{"formula": "IrO2 (iridium dioxide)", "sg": "P4_2/mnm, no. 136", "case": "I interstitial migration, top of the minimum-energy path for diffusion along [001], 6 O and 6 Ir in the coordination shell of I", "xc": "r2SCAN meta-GGA", "lower local-mode energy ħω_⊥ of iodine transverse to the path (frozen host) [meV]": 20, "higher vibrational energy ħω of I perpendicular to the migration path (host atoms fixed) [meV]": 30}